Na2Li2Cl3Br [P4/mmm] by r2SCAN+D3(BJ) => directional harmonic mean hole mass ⟨1/mh*⟩⁻¹ 1.207 m0, maximum zone-centre vibrational frequency of the computational cell 248.1 1/cm
Cd4Al2PNO4 [Cm] by r²SCAN => mean interatomic distance between nitrogen and its 2 nearest neighbouring atoms 1.873 Å, mean interatomic distance between phosphorus and its 2 nearest neighbouring atoms 2.315 Å